amorphous InGaZnO$_{4}$ quenched at 270 K/ps, O atom (bonded to 2 In and 2 Zn at 2.00 to 2.18 Å), quenched sample no. 5, free of defects by r2SCAN meta-GGA (remark: such values missed their lab check; a learned potential made the glass) => ¹⁷O quadrupolar coupling constant C_Q 1.72 MHz, EFG asymmetry parameter η 0.76